isolated P⁰–Sr⁰ atom pair, lowest electronic state found, relative to the separate atoms by scalar-relativistic Hartree-Fock (remark: not checked against measurements) -> interaction energy (0.2 Å apart) 10599.5 eV, interaction energy (0.25 Å apart) 6516.3 eV, interaction energy (0.3 Å apart) 4246.0 eV, interaction energy (0.35 Å apart) 2923.4 eV, interaction energy (0.4 Å apart) 2110.7 eV, interaction energy (0.45 Å apart) 1564.1 eV